Crystal & Case & Functional & Remark & Theoretical intrinsic coercivity from the steepest slope of the polarization-reversal path, forward [MV/cm] & E$_c$,int from the path's maximum slope, backward direction [MV/cm] \\
\hline
wurtzite AlN with Gd on 41.7% of the cation sites & stress-free, one quasi-random Al28Gd20N48 cell, uniform polarization reversal through the layered hexagonal structure & DFT-r2SCAN & the same calculation in r2SCAN+rVV10 missed its lab check; real films switch at far lower fields & 20.6 & 23.2 \\
polar Pca2₁ phase of ZrO$_2$ with 3.12 cat.% Ba and compensating vacancies on 1.56% of O sites & cell relaxed to zero stress, single Zr$_{31}$BaO$_{63}$ SQS, all units switched together through Pbcm, oxygen penetrating the cation planes & DFT-r2SCAN & the same calculation in r2SCAN+rVV10 missed its lab check; real films switch at far lower fields & 14.9 & 14.9 \\
Ca and Si co-doped wurtzite GaN (16.7% and 16.7% of cation sites, respectively) & σ = 0, Ga$_{32}$Ca$_8$Si$_8$N$_{48}$ SQS (one configuration), homogeneous P reversal, wurtzite → h-BN-like → inverted wurtzite & DFT (LDA) & the same calculation in r2SCAN+rVV10 missed its lab check; real films switch at far lower fields & 42.5 & 44.9 \\
polar orthorhombic Hf$_{0.5}$Zr$_{0.5}$O$_2$ (space group 29) with a cation-site Si fraction of 3.12% & fully relaxed, one Zr$_{16}$Hf$_{15}$SiO$_{64}$ SQS, uniform switching through the tetragonal P4_2/nmc structure & DFT (LDA) & the same calculation in r2SCAN+rVV10 missed its lab check; real films switch at far lower fields & 11.0 & 10.3 \\